According to WC, LiInGeS4 (I-4) has a calculated Eg^dir of 2.527 eV.
According to MS2, HfZrSi2O8 (Pm) has a calculated Eg^dir of 4.695 eV.
According to DD-RSH-CAM, CdZn6Se7 (R3m) (biaxially strained by +0.75% in the (0001) plane) has a calculated Eg^dir of 2.208 eV.
At the DFT-PBEsol level, CaSc2O4 (Pnma) (applied [100]–[010] shear of +1.8%) shows a calculated Eg^dir of 3.443 eV.
At the DFT (LDA) level, C18H4Cl4As4S4 (P-1) (+1.5% uniaxial strain along [001]) shows a calculated Eg^dir of 0.783 eV.
At the rSCAN level, C2N2Te3 (Pnma) (pressurized to 0.5 GPa) shows a calculated Eg^dir of 1.643 eV.
At the DFT-HSE06 level, MgAg2SnSe4 (I-42m) (-1.5% biaxial strain in the (110) plane) shows a calculated Eg^dir of 1.045 eV, a total energy per atom referenced to zero strain of 2.906 meV per atom and a mean in-plane stress σ∥ (positive = tensile) of -1.107 GPa.
According to DFT-HSE06, LiBrF6 (R-3m) has a calculated Eg^dir of 5.098 eV and a mh* (harmonic average over directions) of 3.830 m_e.
At the DFT-PBEsol level, AlVO4 (I41/amd) (lattice fixed to that of ScVO4) shows a calculated Eg^dir of 2.548 eV.
At the rev-vdW-DF2 level, WMo3S6Se2 (Imm2) (at 2 GPa) shows a calculated Eg^dir of 1.198 eV.
At the DFT-HSE06 level, AgCuHgHfS4 (I-4) shows a calculated Eg^dir of 1.865 eV.
At the DFT-HSE06 level, Mg2SnSiN4 (I-4) (-4.5% biaxial strain in (001), no Poisson relaxation) shows a calculated Eg^dir of 4.285 eV.
According to DFT-r2SCAN, rhombohedral Al4C3 (R-3m) (+3.6% shear strain between [1-100] and [11-20]) has a calculated Eg^dir of 2.270 eV.
At the DFT-HSE06 level, RuGa2 (Fddd) (biaxially strained by +0.5% in the (001) plane) shows a calculated Eg^dir of 1.561 eV, a total energy per atom referenced to zero strain of 0.537 meV per atom and a mean in-plane stress σ∥ (positive = tensile) of 1.513 GPa.
According to DFT-PBEsol, Cs2Sr2PAs (P4mm) (biaxially strained by -0.75% in the (001) plane) has a calculated Eg^dir of 1.244 eV.
According to evGW@r²SCAN, In2Ge2O5 (P-3m1) has a calculated Eg^dir of 0.921 eV and a median of the energy distribution of optical transitions of 4.975 eV.
At the DFT-HSE06 level, Pb4CdS2Te3 (Cm) (at 1 GPa) shows a calculated Eg^dir of 1.135 eV.
According to DFT-r2SCAN, Li2GeTe3 (Imm2) has a calculated Eg^dir of 0.252 eV.
According to GW (G₀W₀@r²SCAN), Hg2Be3Se3Te2 (Cm) (-1% strain applied along the [010] axis) has a calculated Eg^dir of 1.462 eV.
According to LC-ωPBE, Zn8SSe2Te5 (Pmm2) (remark: doubtful: differences from other cells or methods may come from unequal k-meshes, smearings or other settings) has a calculated Eg^dir of 6.146 eV.
At the DFT-HSE06 level, Ba2Pb4HfO8 (I4/mmm) shows a calculated Eg^dir of 1.796 eV.
According to DFT (LDA), AsSe (P21/c) (+2% uniaxial strain along [010]) has a calculated Eg^dir of 1.323 eV.
At the optB88-vdW level, Hf3TiO8 (P-4m2) shows a calculated Eg^dir of 2.340 eV.
At the DD-PBE0 level, PbZrO3 (Pbam) shows a calculated Eg^dir of 4.098 eV.
At the HSEsol level, Si3GeC2 (Cmc21) (+1% strain applied along the [100] axis) shows a calculated Eg^dir of 2.121 eV.
According to r²SCAN+D3(BJ), C22H12S4 (P-1) (pressurized to 4 GPa) (remark: doubtful: the cell isn't fully relaxed) has a calculated Eg^dir of 1.478 eV.
According to TASK, C9H6FeO8 (P-1) (pressurized to 1 GPa) has a calculated Eg^dir of 2.911 eV.
At the evGW0@r²SCAN level, GeC2N2Se2 (P-1) shows a calculated Eg^dir of 3.543 eV.
At the DFT-HSE06 level, Pb3SnCd2Te6 (P-3m1) shows a calculated Eg^dir of 0.758 eV.
At the DFT-r2SCAN level, MgCd5Te6 (C222) shows a calculated Eg^dir of 1.455 eV.
At the DFT (LDA) level, Ag2SiO3 (P212121) (biaxially strained by +1.5% in the (001) plane) shows a calculated Eg^dir of 0.718 eV.
According to ωB97X, K4CuAgSbBi (Cm) (+0.5% strain applied along the [001] axis) has a calculated Eg^dir of 5.609 eV.